Simulation summary

- CdSnGe₂Te₂ in R3m: PBE+D3(BJ) DOS within ~0.4 eV of E_F 0.268 states/eV per atom